Task: estimate the r2SCAN with semicore states result for a Zn atom (bonded to 4 O at 1.90 to 2.19 Å) in amorphous form of InGaZnO4 (non-defective cell, melt-quench realization 2) (remark: such values missed their lab check; a learned potential made the glass).
Answer: ⁶⁷Zn quadrupolar coupling constant C_Q -33.5 MHz